Relaxed structures from a DFT study of Ni on Ga's site in GaAl3P4 (P-43m)

They can include metastable forms and reference structures, such as a clean host or a free molecule. Learned potentials proposed many of the starting structures, and made any amorphous part.

A periodic cell (Al18Ga5NiP24, charge +1, net moment 2 μB), relaxed in HSE06:
48
Lattice="-5.4726 -5.4726 5.4726 -5.4726 5.4726 5.4726 -5.4726 0 -10.9453" pbc="T T T"
P -6.873 1.398 -6.819
Al -8.218 -2.778 -5.505
Ga -5.499 -0.006 -5.467
Al -8.223 2.794 -5.445
P -9.616 -4.217 -4.132
P -6.876 -1.399 -4.112
P -9.577 1.388 -4.115
P -4.11 1.363 -4.107
Al -10.97 -2.772 -2.75
Al -2.764 -0.029 -2.758
Al -10.901 2.797 -2.765
Al -8.218 -0.003 -2.748
Al -5.463 2.728 -2.729
P -9.573 -1.401 -1.398
P -4.137 -1.362 -1.378
P -12.291 1.399 -1.418
P -6.846 1.355 -1.375
P -9.567 4.12 -1.352
Al -8.21 -2.748 -0.002
Ni -16.411 0.003 -0.005
Ga -10.925 0.005 -0.029
Ga -5.489 0.001 0.023
Al -8.203 2.726 -0.004
P -1.347 -1.234 1.335
P -6.843 4.124 1.347
P -12.281 -1.36 1.369
P -6.84 -1.408 1.396
P -9.565 1.359 1.366
P -4.127 1.396 1.405
Al -8.195 -0.003 2.739
Al -10.954 2.724 2.72
Al -5.446 -2.781 2.751
Al -13.649 -0.028 2.752
Al -2.767 0.04 2.768
Al -5.507 2.792 2.751
P -6.817 -4.221 4.147
P -9.539 -1.394 4.104
P -4.108 -1.389 4.107
P -12.308 1.367 4.103
P -6.836 1.388 4.106
Al -8.188 2.796 5.43
Al -8.201 -2.772 5.499
Ga -10.914 -0.002 5.456
Ga -5.471 0.009 5.469
P -6.833 -1.384 6.832
P -9.539 1.398 6.819
Al -8.177 0.029 8.172
P -9.602 -1.247 9.604

A periodic cell (Al18Ga5NiP24, charge -1, net moment 2 μB), relaxed in HSE06 with forces of up to 0.13 eV/Å left:
48
Lattice="-5.4726 -5.4726 5.4726 -5.4726 5.4726 5.4726 -5.4726 0 -10.9453" pbc="T T T"
Al -8.226 -0.004 -8.19
P -6.838 1.377 -6.844
Al -8.241 -2.768 -5.457
Ga -5.471 -0.001 -5.484
Al -8.212 2.764 -5.506
P -9.636 -4.162 -4.168
P -6.852 -1.369 -4.113
P -9.577 1.399 -4.109
Al -10.926 -2.768 -2.777
Al -10.976 2.771 -2.755
Al -5.477 -2.727 -2.74
Al -8.219 0.01 -2.749
Al -2.709 0.034 -2.708
P -6.845 -4.1 -1.376
P -9.58 -1.374 -1.383
P -4.098 -1.367 -1.378
P -15.011 -1.328 -1.402
P -12.314 1.38 -1.377
P -6.844 1.371 -1.374
P -9.567 4.105 -1.383
Al -8.208 -2.727 -0.002
Ga -10.952 0.002 -0.011
Ga -5.463 0 0.002
Al -8.207 2.746 -0.002
P -9.572 -4.1 1.37
P -12.317 -1.365 1.373
P -6.834 -1.374 1.378
P -1.395 -1.313 1.387
P -9.573 1.371 1.369
P -4.102 1.376 1.37
P -6.848 4.108 1.378
Al -10.939 -2.727 2.735
Al -13.708 0.034 2.703
Al -8.196 0.011 2.742
Al -5.441 2.766 2.745
Al -5.491 -2.771 2.773
P -9.564 -1.367 4.106
P -4.113 -1.374 4.113
P -6.838 1.399 4.104
P -6.786 -4.162 4.167
Al -8.179 -2.766 5.452
Ga -10.944 0.002 5.477
Ga -5.47 0.009 5.469
Al -8.198 2.768 5.502
Ni -5.465 5.351 5.461
P -6.829 -1.373 6.824
P -9.575 1.378 6.84
Al -8.187 -0.003 8.183

A periodic cell (Al18Ga5NiP24, charge -2, net moment 1 μB), relaxed in HSE06 with forces of up to 0.15 eV/Å left:
48
Lattice="-5.4726 -5.4726 5.4726 -5.4726 5.4726 5.4726 -5.4726 0 -10.9453" pbc="T T T"
P -6.849 1.372 -6.856
P -9.57 -1.368 -6.843
Ga -10.938 -0.005 -5.475
Ga -5.471 0.022 -5.489
Al -8.235 2.778 -5.534
Al -8.236 -2.761 -5.442
P -9.589 -4.105 -4.111
P -12.306 -1.368 -4.107
P -6.832 -1.359 -4.115
P -9.572 1.395 -4.114
Al -10.913 -2.756 -2.761
Al -8.207 0.02 -2.755
Al -10.997 2.776 -2.778
Al -5.466 -2.715 -2.727
Al -13.693 -0.042 -2.709
Al -2.691 0.044 -2.713
P -6.834 -4.096 -1.365
P -4.08 -1.362 -1.373
P -9.569 -1.349 -1.374
P -12.313 1.382 -1.372
P -6.835 1.381 -1.371
P -9.58 4.107 -1.383
Al -8.201 -2.714 -0.001
Ni -16.373 0.002 0.021
Ga -10.955 0.012 -0.007
Ga -5.454 0.001 0
Al -8.208 2.759 -0.004
P -1.346 -1.32 1.324
P -9.563 -4.095 1.367
P -12.329 -1.356 1.368
P -6.83 -1.362 1.381
P -9.574 1.381 1.37
P -4.091 1.371 1.356
P -6.832 4.103 1.37
Al -10.943 -2.717 2.721
Al -8.198 0.015 2.748
Al -2.712 -0.042 2.702
Al -13.71 0.053 2.713
Al -5.494 -2.776 2.777
Al -5.419 2.76 2.753
P -6.794 -4.156 4.137
P -9.566 -1.371 4.107
P -6.832 1.386 4.105
Al -8.155 -2.774 5.435
Ga -10.93 0.012 5.484
Al -8.177 2.764 5.52
P -9.562 1.368 6.852
P -9.608 -1.33 9.583

A periodic cell (Al18Ga5NiP24, charge +3), relaxed in HSE06:
48
Lattice="-5.4726 -5.4726 5.4726 -5.4726 5.4726 5.4726 -5.4726 0 -10.9453" pbc="T T T"
Ni -5.481 0.008 -10.934
Al -8.215 0.076 -8.196
P -6.853 1.395 -6.815
Al -8.187 -2.723 -5.543
Ga -5.481 -0.005 -5.438
Al -8.208 2.758 -5.4
P -9.647 -4.211 -4.206
P -6.868 -1.396 -4.103
P -9.568 1.359 -4.107
Al -10.858 2.768 -2.758
Al -11.002 -2.738 -2.74
Al -2.758 -0.065 -2.747
Al -8.197 -0.01 -2.73
Al -5.465 2.715 -2.725
P -6.859 -4.106 -1.399
P -9.555 -1.414 -1.406
P -4.145 -1.358 -1.364
P -12.289 1.405 -1.409
P -6.842 1.364 -1.363
P -15.125 -1.244 -1.267
P -9.578 4.128 -1.348
Al -8.203 -2.758 -0.003
Ga -10.91 -0.004 -0.045
Ga -5.502 0 0.031
Al -8.207 2.725 -0.005
P -1.313 -1.265 1.279
P -6.837 4.129 1.342
P -9.556 -4.103 1.388
P -12.266 -1.357 1.354
P -6.85 -1.408 1.396
P -9.57 1.364 1.356
P -4.13 1.407 1.409
Al -5.415 -2.738 2.728
Al -13.653 -0.07 2.738
Al -8.216 -0.012 2.72
Al -10.95 2.716 2.716
Al -5.559 2.77 2.751
P -9.543 -1.401 4.092
P -4.091 -1.361 4.084
P -6.848 1.357 4.102
P -6.764 -4.213 4.2
Ga -10.929 -0.01 5.426
Al -8.209 2.753 5.393
Al -8.223 -2.73 5.537
Ga -5.47 0.011 5.468
P -9.566 1.387 6.814
P -6.854 -1.355 6.853
Al -8.197 0.076 8.19

A periodic cell (Al18Ga5NiP24, charge -3), relaxed in HSE06:
48
Lattice="-5.4726 -5.4726 5.4726 -5.4726 5.4726 5.4726 -5.4726 0 -10.9453" pbc="T T T"
P -6.863 1.358 -6.877
Al -8.274 2.766 -5.565
Ga -5.49 0.002 -5.512
Al -8.292 -2.8 -5.429
P -9.682 -4.194 -4.194
P -6.852 -1.378 -4.125
P -9.593 1.379 -4.117
P -4.112 1.359 -4.115
Al -10.909 -2.798 -2.803
Al -8.232 -0.002 -2.762
Al -11.044 2.757 -2.791
Al -5.483 -2.723 -2.727
Al -2.676 0.063 -2.693
P -9.596 -1.371 -1.376
P -4.069 -1.381 -1.382
P -12.351 1.354 -1.368
P -6.855 1.366 -1.381
P -9.595 4.083 -1.403
Al -8.216 -2.73 -0.007
Ga -10.986 -0.008 -0.006
Ga -5.448 -0.009 -0.016
Al -8.222 2.752 -0.009
P -12.362 -1.379 1.363
P -6.838 -1.365 1.36
P -9.587 1.368 1.369
P -4.085 1.353 1.351
P -6.849 4.081 1.387
Al -10.959 -2.727 2.713
Al -2.692 -0.087 2.668
Al -8.207 -0.002 2.746
Al -13.763 0.059 2.673
Al -5.528 -2.797 2.784
Al -5.393 2.759 2.771
P -9.591 -1.376 4.106
P -4.11 -1.386 4.086
P -12.328 1.355 4.096
P -6.847 1.384 4.096
P -6.757 -4.191 4.176
P -4.208 4.174 4.181
Al -8.149 -2.799 5.409
Ga -10.953 0 5.496
Ga -5.485 -0.029 5.462
Ni -5.481 5.462 5.461
Al -8.162 2.765 5.551
P -6.753 4.176 6.746
P -6.856 -1.387 6.84
P -9.576 1.358 6.859
Al -8.272 -0.086 8.259

A periodic cell (Al18Ga5NiP24, charge +1), relaxed in HSE06 with forces of up to 0.12 eV/Å left:
48
Lattice="-5.4726 -5.4726 5.4726 -5.4726 5.4726 5.4726 -5.4726 0 -10.9453" pbc="T T T"
P -6.843 1.38 -6.839
Al -8.201 -2.766 -5.533
Ga -5.471 -0.006 -5.46
Al -8.174 2.778 -5.466
P -9.643 -4.253 -4.289
P -12.281 -1.381 -4.132
P -6.872 -1.392 -4.123
P -9.565 1.41 -4.125
P -4.079 1.362 -4.074
Al -10.957 -2.815 -2.813
Al -13.588 0.048 -2.808
Al -8.213 0.006 -2.754
Al -10.917 2.845 -2.821
Al -2.738 -0.037 -2.692
Al -5.458 2.728 -2.721
P -6.869 -4.11 -1.409
P -9.566 -1.427 -1.433
P -4.151 -1.366 -1.362
P -12.258 1.427 -1.444
P -6.846 1.359 -1.359
P -9.569 4.122 -1.377
P -14.947 -1.188 -1.343
Ga -10.912 0.003 -0.063
Al -8.206 -2.75 -0.002
Al -8.207 2.74 -0.002
Ga -5.498 0.001 0.051
P -1.459 -1.169 1.337
P -12.257 -1.363 1.352
P -6.844 -1.425 1.427
P -9.568 1.361 1.357
P -4.157 1.426 1.433
P -6.847 4.126 1.374
Al -13.677 -0.045 2.684
Al -8.201 0.005 2.747
Al -10.959 2.728 2.716
Al -5.461 -2.817 2.809
Al -2.825 0.053 2.803
Al -5.495 2.841 2.809
P -9.552 -1.383 4.116
P -4.136 -1.383 4.124
P -6.851 1.413 4.117
P -6.786 -4.247 4.295
Al -8.223 -2.757 5.523
Ga -10.947 0.002 5.455
Ga -5.473 0.032 5.468
Al -8.232 2.784 5.464
Ni -5.468 5.277 5.459
P -9.569 1.382 6.838

A periodic cell (Al18Ga5NiP24, charge +1), relaxed in HSE06 with forces of up to 0.11 eV/Å left:
48
Lattice="-5.4726 -5.4726 5.4726 -5.4726 5.4726 5.4726 -5.4726 0 -10.9453" pbc="T T T"
P -6.841 1.376 -6.845
Al -8.202 -2.761 -5.521
Ga -5.471 -0.008 -5.469
Al -8.162 2.775 -5.465
P -9.605 -4.235 -4.235
P -12.288 -1.378 -4.128
P -6.866 -1.387 -4.127
P -9.56 1.408 -4.13
Al -10.953 -2.798 -2.8
Al -5.49 -2.74 -2.755
Al -13.604 0.044 -2.794
Al -8.204 0.01 -2.757
Al -10.903 2.816 -2.79
Al -2.76 -0.019 -2.712
P -9.557 -1.412 -1.43
P -4.153 -1.361 -1.369
P -14.962 -1.238 -1.353
P -12.268 1.413 -1.427
P -6.846 1.369 -1.362
P -9.558 4.128 -1.378
Ga -10.906 0 -0.052
Al -8.207 -2.748 -0.003
Ga -5.505 -0.002 0.041
Al -8.207 2.739 -0.001
P -9.569 -4.105 1.38
P -12.259 -1.358 1.36
P -6.855 -1.409 1.422
P -1.449 -1.234 1.353
P -9.569 1.369 1.36
P -4.151 1.414 1.42
P -6.855 4.132 1.373
Al -10.928 -2.74 2.748
Al -13.654 -0.025 2.706
Al -5.467 -2.798 2.793
Al -8.21 0.01 2.751
Al -2.809 0.049 2.787
Al -5.509 2.818 2.784
P -9.554 -1.384 4.12
P -4.129 -1.379 4.117
P -12.321 1.368 4.083
P -6.854 1.409 4.123
P -6.815 -4.234 4.237
Al -8.216 -2.76 5.51
Ga -10.943 -0.004 5.461
Ga -5.471 0.029 5.469
Al -8.247 2.778 5.458
Ni -5.471 5.302 5.465
P -9.573 1.378 6.844

A periodic cell (Al18Ga5NiP24, charge +2, net moment 1 μB), relaxed in DD-RSH-CAM:
48
Lattice="-5.4726 -5.4726 5.4726 -5.4726 5.4726 5.4726 -5.4726 0 -10.9453" pbc="T T T"
Al -8.22 0.027 -8.188
P -6.826 1.371 -6.843
Al -8.209 -2.719 -5.5
Ga -5.466 -0.011 -5.451
Al -8.165 2.715 -5.423
P -9.572 -4.087 -4.082
P -6.858 -1.377 -4.096
P -9.576 1.381 -4.103
Al -10.959 -2.718 -2.727
Al -5.487 -2.743 -2.741
Al -8.211 0.006 -2.742
Al -2.755 -0.019 -2.727
Al -5.483 2.73 -2.722
Al -10.902 2.763 -2.737
P -14.912 -1.488 -1.503
P -6.856 -4.092 -1.375
P -9.555 -1.37 -1.375
P -4.127 -1.37 -1.373
P -12.316 1.401 -1.389
P -6.857 1.37 -1.361
P -9.57 4.108 -1.354
Ni -16.319 -0.073 -0.088
Al -8.215 -2.747 0.007
Ga -10.931 0.007 -0.014
Ga -5.495 -0.009 0.004
Al -8.213 2.73 0.006
P -9.577 -4.094 1.388
P -12.298 -1.351 1.377
P -6.863 -1.381 1.387
P -1.389 -1.337 1.374
P -9.581 1.379 1.374
P -4.101 1.374 1.378
P -6.863 4.121 1.367
Al -5.456 -2.729 2.741
Al -13.68 -0.025 2.748
Al -8.223 0.003 2.738
Al -5.543 2.723 2.706
P -6.864 -4.102 4.127
P -9.582 -1.365 4.094
P -4.111 -1.363 4.1
P -6.858 1.375 4.102
Al -8.216 2.757 5.438
Al -8.233 -2.714 5.491
Ga -10.95 -0.002 5.466
Ga -5.471 0.019 5.465
P -6.833 -1.373 6.831
P -9.577 1.393 6.839
Al -8.164 0.05 8.158

A periodic cell (Al18Ga5NiP24, charge -1, net moment 2 μB), relaxed in DD-RSH-CAM:
48
Lattice="-5.4726 -5.4726 5.4726 -5.4726 5.4726 5.4726 -5.4726 0 -10.9453" pbc="T T T"
P -6.84 1.364 -6.85
Al -8.231 -2.75 -5.457
Ga -5.465 0.003 -5.482
Al -8.206 2.74 -5.501
P -9.594 -4.099 -4.115
P -12.306 -1.365 -4.11
P -6.844 -1.369 -4.111
P -9.572 1.386 -4.104
Al -10.93 -2.747 -2.755
Al -5.478 -2.726 -2.731
Al -13.666 -0.005 -2.745
Al -8.207 0.011 -2.746
Al -2.708 0.035 -2.719
Al -10.97 2.747 -2.742
P -6.855 -4.097 -1.373
P -9.575 -1.362 -1.381
P -4.085 -1.372 -1.384
P -12.311 1.373 -1.362
P -6.838 1.382 -1.379
P -9.568 4.1 -1.38
Al -8.209 -2.718 -0.002
Ga -10.949 -0.003 0.004
Ga -5.466 -0.007 -0.013
Al -8.208 2.745 -0.003
P -9.562 -4.098 1.369
P -12.33 -1.369 1.376
P -6.842 -1.363 1.377
P -1.408 -1.377 1.408
P -9.575 1.382 1.374
P -4.106 1.37 1.353
P -6.846 4.101 1.373
Al -10.94 -2.724 2.724
Al -13.708 0.035 2.714
Al -8.209 0.01 2.743
Al -2.748 -0.007 2.735
Al -5.449 2.741 2.731
Al -5.488 -2.749 2.753
P -6.829 -4.098 4.116
P -9.573 -1.37 4.106
P -4.105 -1.368 4.103
P -6.846 1.387 4.1
Al -8.187 -2.746 5.455
Ga -10.948 0.006 5.475
Ga -5.47 0.003 5.466
Al -8.205 2.748 5.499
Ni -5.461 5.389 5.458
P -9.575 1.369 6.846
P -9.521 -1.396 9.519

A periodic cell (Al18Ga5NiP24, charge -2, net moment 1 μB), relaxed in DD-RSH-CAM:
48
Lattice="-5.4726 -5.4726 5.4726 -5.4726 5.4726 5.4726 -5.4726 0 -10.9453" pbc="T T T"
Al -8.176 -0.04 -8.24
P -6.834 1.374 -6.863
P -9.564 -1.367 -6.848
Ga -10.938 -0.007 -5.477
Ga -5.459 0.015 -5.497
Al -8.23 2.758 -5.537
Al -8.229 -2.746 -5.44
P -9.582 -4.083 -4.113
P -6.83 -1.348 -4.108
P -9.574 1.397 -4.107
Al -10.911 -2.745 -2.765
Al -8.216 0.017 -2.75
Al -11.001 2.76 -2.763
Al -5.468 -2.716 -2.731
Al -13.702 -0.04 -2.713
Al -2.693 0.054 -2.702
P -6.837 -4.094 -1.365
P -4.074 -1.373 -1.379
P -9.576 -1.35 -1.365
P -12.328 1.374 -1.366
P -6.84 1.382 -1.38
P -9.564 4.103 -1.398
Al -8.203 -2.715 0
Ni -16.356 -0.024 0.029
Ga -10.959 0.015 0.006
Ga -5.444 0.007 -0.011
Al -8.206 2.757 -0.007
P -1.356 -1.35 1.345
P -9.563 -4.093 1.368
P -12.336 -1.368 1.369
P -6.827 -1.357 1.367
P -9.566 1.385 1.377
P -4.08 1.371 1.359
P -6.848 4.099 1.386
Al -10.943 -2.716 2.724
Al -8.193 0.012 2.743
Al -13.706 0.06 2.703
Al -5.419 2.749 2.749
Al -5.497 -2.758 2.771
P -6.804 -4.119 4.132
P -9.571 -1.359 4.101
P -6.838 1.389 4.1
Al -8.167 -2.757 5.433
Ga -10.942 0.007 5.494
Al -8.18 2.754 5.523
P -6.84 -1.365 6.841
P -9.571 1.373 6.856
P -9.588 -1.361 9.57

A periodic cell (Al18Ga5NiP24, charge +3), relaxed in DD-RSH-CAM with forces of up to 0.10 eV/Å left:
48
Lattice="-5.4726 -5.4726 5.4726 -5.4726 5.4726 5.4726 -5.4726 0 -10.9453" pbc="T T T"
P -6.864 1.391 -6.839
Ni -10.943 -5.334 -5.457
Al -8.185 -2.745 -5.516
Ga -5.481 -0.018 -5.481
Al -8.225 2.763 -5.445
P -9.491 -4.133 -4.054
P -12.313 -1.379 -4.096
P -6.852 -1.379 -4.102
P -9.57 1.375 -4.116
Al -2.789 -0.067 -2.775
Al -10.896 2.769 -2.779
Al -10.964 -2.753 -2.735
Al -8.203 -0.01 -2.744
Al -5.473 2.708 -2.728
P -9.549 -1.388 -1.387
P -4.138 -1.371 -1.37
P -12.299 1.394 -1.413
P -6.85 1.367 -1.367
P -9.569 4.101 -1.369
P -15.122 -1.246 -1.274
Al -8.206 -2.764 -0.004
Ga -10.923 -0.003 -0.029
Ga -5.49 -0.002 0.022
Al -8.206 2.721 -0.006
P -1.324 -1.273 1.284
P -9.589 -4.094 1.361
P -12.279 -1.371 1.36
P -6.859 -1.392 1.383
P -9.56 1.37 1.359
P -4.117 1.4 1.404
P -6.846 4.106 1.36
Al -5.456 -2.762 2.734
Al -8.209 -0.014 2.733
Al -2.748 0.029 2.736
Al -10.942 2.711 2.718
Al -13.623 -0.073 2.769
Al -5.522 2.767 2.764
P -6.903 -4.161 4.071
P -9.557 -1.389 4.087
P -4.101 -1.386 4.09
P -12.296 1.378 4.102
P -6.85 1.379 4.106
Al -8.199 2.758 5.438
Al -8.219 -2.748 5.503
Ga -10.925 -0.028 5.463
Ga -5.472 -0.003 5.466
P -9.562 1.384 6.835
Al -8.199 0.029 8.199

A periodic cell (Al18Ga5NiP24, charge +3), relaxed in DD-RSH-CAM:
48
Lattice="-5.4726 -5.4726 5.4726 -5.4726 5.4726 5.4726 -5.4726 0 -10.9453" pbc="T T T"
P -6.865 1.381 -6.841
Ni -10.935 -5.336 -5.465
Al -8.169 -2.728 -5.514
Ga -5.476 -0.012 -5.479
Al -8.211 2.741 -5.437
P -6.843 -1.371 -4.099
P -9.567 1.368 -4.108
P -9.46 -4.049 -4.003
Al -2.785 -0.051 -2.786
Al -10.98 -2.732 -2.717
Al -13.661 0.018 -2.749
Al -8.206 -0.012 -2.746
Al -10.888 2.743 -2.748
Al -5.472 2.716 -2.738
P -6.825 -4.088 -1.359
P -9.553 -1.377 -1.38
P -4.123 -1.367 -1.375
P -12.296 1.385 -1.397
P -6.848 1.374 -1.376
P -9.566 4.108 -1.359
Al -8.204 -2.752 -0.002
Ga -10.923 -0.012 -0.005
Ga -5.491 -0.011 -0.005
Al -8.207 2.717 -0.005
P -9.589 -4.089 1.35
P -12.292 -1.367 1.365
P -6.853 -1.379 1.379
P -1.383 -1.37 1.372
P -9.566 1.378 1.37
P -4.123 1.383 1.394
P -6.851 4.11 1.352
Al -5.436 -2.74 2.713
Al -8.211 -0.016 2.735
Al -2.755 0.015 2.742
Al -10.946 2.719 2.726
Al -5.53 2.743 2.74
Al -13.625 -0.057 2.779
P -6.942 -4.066 4.015
P -9.573 -1.376 4.087
P -4.102 -1.38 4.1
P -6.85 1.366 4.099
Al -8.207 2.738 5.425
Al -8.245 -2.734 5.504
Ga -10.934 -0.018 5.467
Ga -5.473 -0.009 5.47
P -6.847 -1.379 6.84
P -9.553 1.379 6.834
P -9.572 -1.362 9.569

A periodic cell (Al18Ga5NiP24, charge -3), relaxed in DD-RSH-CAM:
48
Lattice="-5.4726 -5.4726 5.4726 -5.4726 5.4726 5.4726 -5.4726 0 -10.9453" pbc="T T T"
P -6.867 1.36 -6.881
Al -8.275 2.767 -5.567
Ga -5.49 0.003 -5.513
Al -8.294 -2.801 -5.427
P -9.684 -4.192 -4.192
P -6.855 -1.38 -4.123
P -9.591 1.382 -4.115
P -4.109 1.361 -4.113
Al -10.91 -2.796 -2.802
Al -8.232 -0.002 -2.763
Al -11.044 2.756 -2.79
Al -5.483 -2.723 -2.727
Al -2.675 0.066 -2.692
P -9.594 -1.373 -1.378
P -4.065 -1.384 -1.385
P -12.355 1.357 -1.37
P -6.857 1.369 -1.385
P -9.592 4.081 -1.407
Al -8.216 -2.73 -0.007
Ga -10.986 -0.008 -0.005
Ga -5.448 -0.009 -0.016
Al -8.222 2.751 -0.009
P -12.367 -1.382 1.365
P -6.84 -1.367 1.361
P -9.585 1.37 1.373
P -4.082 1.356 1.352
P -6.852 4.078 1.391
Al -10.959 -2.726 2.712
Al -2.69 -0.09 2.665
Al -8.207 -0.002 2.746
Al -13.763 0.062 2.672
Al -5.528 -2.796 2.783
Al -5.393 2.758 2.771
P -9.589 -1.379 4.105
P -4.105 -1.387 4.083
P -12.331 1.357 4.094
P -6.849 1.387 4.094
P -6.755 -4.189 4.174
P -4.21 4.171 4.18
Al -8.147 -2.799 5.407
Ga -10.953 0.001 5.497
Ga -5.485 -0.031 5.462
Ni -5.481 5.461 5.461
Al -8.162 2.766 5.552
P -6.751 4.173 6.746
P -6.861 -1.389 6.843
P -9.572 1.359 6.863
Al -8.274 -0.088 8.262

A periodic cell (Al18Ga5NiP24, charge +1), relaxed in DD-RSH-CAM:
48
Lattice="-5.4726 -5.4726 5.4726 -5.4726 5.4726 5.4726 -5.4726 0 -10.9453" pbc="T T T"
Al -8.273 0.039 -8.141
P -6.833 1.375 -6.84
Al -8.22 -2.753 -5.528
Ga -5.474 -0.008 -5.467
Al -8.171 2.771 -5.487
P -9.619 -4.184 -4.211
P -12.28 -1.373 -4.122
P -6.872 -1.393 -4.118
P -9.562 1.42 -4.124
Al -10.943 -2.78 -2.778
Al -5.488 -2.743 -2.751
Al -8.209 0.016 -2.758
Al -10.923 2.803 -2.779
Al -2.739 -0.027 -2.71
P -6.864 -4.105 -1.399
P -9.558 -1.394 -1.417
P -4.135 -1.371 -1.376
P -14.938 -1.267 -1.393
P -12.296 1.403 -1.42
P -6.844 1.373 -1.367
P -9.567 4.116 -1.38
Al -8.205 -2.735 -0.002
Ga -10.918 0.001 -0.038
Ga -5.494 -0.003 0.027
Al -8.208 2.736 -0.003
P -9.552 -4.104 1.389
P -12.277 -1.368 1.366
P -6.851 -1.394 1.415
P -1.478 -1.261 1.388
P -9.569 1.374 1.364
P -4.126 1.404 1.415
P -6.847 4.12 1.373
Al -10.929 -2.743 2.742
Al -13.676 -0.029 2.702
Al -5.472 -2.783 2.773
Al -8.205 0.015 2.752
Al -5.492 2.802 2.771
P -9.546 -1.392 4.11
P -4.135 -1.373 4.114
P -6.852 1.419 4.118
P -6.803 -4.184 4.211
Al -8.198 -2.754 5.52
Ga -10.939 -0.007 5.458
Ga -5.471 0.033 5.47
Al -8.241 2.771 5.48
Ni -5.469 5.272 5.466
P -9.579 1.375 6.837
Al -8.142 0.032 8.134

A periodic cell (Al18Ga5NiP24, charge +1), relaxed in DD-RSH-CAM:
48
Lattice="-5.4726 -5.4726 5.4726 -5.4726 5.4726 5.4726 -5.4726 0 -10.9453" pbc="T T T"
P -6.835 1.371 -6.834
Al -8.194 -2.734 -5.512
Ga -5.46 -0.013 -5.473
Al -8.19 2.755 -5.482
P -9.551 -4.087 -4.096
P -6.856 -1.376 -4.109
P -9.57 1.404 -4.118
Al -8.217 0.011 -2.756
Al -10.928 2.769 -2.751
Al -10.974 -2.741 -2.745
Al -2.749 -0.03 -2.734
Al -5.468 2.732 -2.729
P -6.855 -4.095 -1.385
P -9.565 -1.381 -1.392
P -4.123 -1.381 -1.378
P -14.95 -1.341 -1.439
P -12.3 1.382 -1.398
P -6.847 1.362 -1.375
P -9.559 4.1 -1.372
Al -8.211 -2.739 -0.002
Ga -10.935 0.003 -0.011
Ga -5.479 -0.005 0.006
Al -8.202 2.727 -0.001
P -9.566 -4.099 1.379
P -12.296 -1.376 1.367
P -6.851 -1.388 1.391
P -1.465 -1.334 1.436
P -9.564 1.366 1.371
P -4.12 1.381 1.384
P -6.849 4.107 1.37
Al -5.444 -2.748 2.747
Al -13.666 -0.033 2.729
Al -8.197 0.012 2.75
Al -10.951 2.729 2.72
Al -5.474 2.77 2.742
Al -2.787 0.036 2.784
P -6.877 -4.093 4.111
P -9.565 -1.369 4.101
P -4.12 -1.368 4.117
P -6.841 1.405 4.108
Al -8.229 -2.728 5.5
Ga -10.953 -0.006 5.464
Ga -5.472 0.024 5.469
Al -8.222 2.757 5.466
Ni -5.46 5.32 5.455
P -6.822 -1.368 6.818
P -9.575 1.374 6.835
Al -8.157 0.022 8.155

A periodic cell (Al18Ga5NiP24, net moment 3 μB), relaxed in HSE06:
48
Lattice="-5.4726 -5.4726 5.4726 -5.4726 5.4726 5.4726 -5.4726 0 -10.9453" pbc="T T T"
P -6.849 1.38 -6.84
Al -8.22 -2.746 -5.484
Ga -5.475 0.002 -5.474
Al -8.224 2.757 -5.475
P -9.616 -4.142 -4.148
P -6.849 -1.377 -4.11
P -9.57 1.369 -4.106
Al -10.952 -2.749 -2.755
Al -10.934 2.754 -2.756
Al -8.206 -0.002 -2.74
Al -2.721 0 -2.724
P -6.849 -4.105 -1.38
P -9.574 -1.381 -1.384
P -4.105 -1.369 -1.375
P -12.311 1.383 -1.385
P -6.837 1.369 -1.373
P -9.572 4.107 -1.372
Al -8.207 -2.738 -0.003
Ga -10.942 0.001 -0.016
Ga -5.47 0 0.006
Al -8.204 2.738 -0.004
P -1.339 -1.332 1.335
P -9.566 -4.106 1.373
P -12.309 -1.367 1.363
P -6.838 -1.38 1.375
P -9.573 1.37 1.363
P -4.106 1.383 1.379
P -6.84 4.109 1.365
Al -10.939 -2.735 2.732
Al -5.463 -2.748 2.748
Al -13.692 -0.001 2.717
Al -8.208 -0.002 2.731
Al -2.725 0.01 2.724
Al -10.948 2.735 2.731
Al -5.476 2.758 2.752
P -6.799 -4.142 4.144
P -9.564 -1.378 4.102
P -4.094 -1.364 4.094
P -6.844 1.369 4.098
Ni -5.475 -5.469 5.475
Al -8.195 -2.747 5.477
Ga -10.939 0.002 5.465
Ga -5.473 0.001 5.47
Al -8.194 2.753 5.464
P -6.849 -1.364 6.846
P -9.567 1.379 6.836
Al -8.221 0.005 8.217
P -9.618 -1.319 9.618

A periodic cell (Al18Ga5NiP24, charge -1, net moment 2 μB), relaxed in HSE06:
48
Lattice="-5.4726 -5.4726 5.4726 -5.4726 5.4726 5.4726 -5.4726 0 -10.9453" pbc="T T T"
Ni -5.468 0.003 -10.833
P -6.834 1.379 -6.867
Al -8.19 -2.711 -5.478
Ga -5.457 0.021 -5.494
Al -8.231 2.757 -5.521
P -9.537 -4.064 -4.14
P -6.816 -1.342 -4.113
P -9.573 1.382 -4.114
Al -10.917 -2.738 -2.77
Al -8.209 0.012 -2.75
Al -10.977 2.748 -2.769
Al -5.469 -2.725 -2.738
Al -13.707 -0.029 -2.708
Al -2.708 0.023 -2.705
P -9.567 -1.362 -1.372
P -4.099 -1.369 -1.368
P -12.313 1.369 -1.376
P -6.847 1.378 -1.371
P -9.575 4.112 -1.401
Al -8.193 -2.725 -0.002
Ga -10.954 -0.002 -0.007
Ga -5.464 0.009 0.005
Al -8.22 2.75 -0.009
P -9.555 -4.1 1.367
P -12.321 -1.379 1.361
P -6.828 -1.369 1.379
P -9.577 1.369 1.364
P -4.102 1.381 1.376
P -6.857 4.093 1.376
Al -10.942 -2.736 2.726
Al -13.688 0.032 2.7
Al -8.206 -0.002 2.737
Al -2.727 -0.02 2.712
Al -5.488 -2.767 2.771
Al -5.454 2.758 2.762
P -9.572 -1.379 4.102
P -4.105 -1.361 4.097
P -12.308 1.367 4.1
P -6.845 1.367 4.1
P -4.161 4.153 4.148
P -6.79 -4.157 4.153
Al -8.179 -2.764 5.453
Ga -10.95 -0.014 5.482
Ga -5.476 -0.004 5.475
Al -8.229 2.711 5.487
P -6.851 -1.366 6.845
P -6.88 4.076 6.806
P -9.591 1.348 6.855
